When Ga3ScO6 (space group Cm, No. 8) (-3.6% equibiaxial strain in (001), other strain components zero) is calculated with GGA-PBEsol (remark: doubtful), the hole mass (harmonic mean over directions) is 3.140 m_e.
We ran GGA-PBEsol on ordered Sn0.75Si0.25O2 (space group Immm, No. 71) and found that its hole mass (harmonic mean over directions) is 1.375 m_e, its shear modulus (Hill average) is 90.33 GPa, its Young's modulus (Hill average) is 236.2 GPa, its Poisson's ratio (Hill average) is 0.308 and its longitudinal speed of sound in a polycrystal is 7.129 km/s.
When YNbO4 (space group P-4m2, No. 115) is calculated with GGA-PBE (remark: doubtful), the hole mass (harmonic mean over directions) is 1.405 m_e.
We ran r²SCAN on HfSnGe2O8 (space group Cm, No. 8) (remark: doubtful) and found that its hole mass (harmonic mean over directions) is 5.323 m_e.